Computed values

| formula | symmetry | system | functional | remark | transverse orbital magnetoresistance Δρ/ρ (averaged over three axes, with field times mean free path at 100 T nm) [%] | transverse orbital magnetoresistance Δρ/ρ (averaged over three axes, with field times mean free path at 1000 T nm) [%] | longitudinal orbital magnetoresistance Δρ/ρ (averaged over three axes, with field times mean free path at 100 T nm) [%] | longitudinal orbital magnetoresistance Δρ/ρ (averaged over three axes, with field times mean free path at 1000 T nm) [%] |
|---|---|---|---|---|---|---|---|---|
| LuNiGe₃ | Cmmm | r2SCAN structure, axes c < a < b | r²SCAN+SOC + Boltzmann transport with a constant mean free path | not checked against measurements | 2.3 | 62 | 0.79 | 15 |
| V-phase Sc₂AlSi₂ | - | r2SCAN structure | LAK + Boltzmann transport with a constant mean free path | not checked against measurements | 1.6 | 29 | 0.95 | 19 |